Computed values

AgTa3O8 [Ibam]
functional: HSE06
computed band gap Eg: 3.71 eV